Computed values

Crystal, System, Functional, Remark, Energy relative to AbbA BcB stacking [meV per unit cell], d_int (distance between the layers' facing atomic planes) [Å]
parallel bilayer of H-WTe2 on GaS in AbbA AbA stacking, "sites lettered from the bottom, anions in capitals, strained to a common lattice", rev-vdW-DF2, not checked against measurements; sensitive to the choice of valence shells, 61.42, 3.949